| crystal | case | method | remark | result |
|---|---|---|---|---|
| aqueous cleavage of the Si-O bond of Si(OH)-O at a corner of the cube Si8O12, whose other corners bear H (a cluster model of SiO2) by HF | 3 further explicit waters, etchant at 1 mol/L, associative path | r2SCAN-D4/SMD//B3LYP-D4 | this method missed its lab check | Gibbs energy barrier at 25 °C (largest rise from the reactants or any minimum reached first) 54.8 kJ/mol; log10 of the Eyring rate per bond in s⁻¹ (25 °C, 1 mol/L of etchant) 3.2 |
| amorphous In-Ga-Zn oxide (In:Ga:Zn = 1:3:6) | Ga atom (neighbours O at 1.86, 1.90, 1.91 and 2.17 Å; nearest metal Zn at 2.82 Å; 1.83 Å from the defect) at an O vacancy with one H 2.4 Å away (charge 0; as H on metal; the missing O was bonded to 1 Ga and 2 Zn; the metals nearest to the vacant site are Zn at 1.6 Å, Ga at 1.8 Å, Ga at 2.7 Å, Zn at 2.9 Å and Zn at 3.4 Å) | r2SCAN meta-GGA | a learned potential made the glass; this form is never the stable one in HSE06 | net s spin on the atom (in its PAW sphere) 0.054 electrons; net p spin on the atom (in its PAW sphere) 0.054 electrons; net d spin on the atom (in its PAW sphere) 0.010 electrons |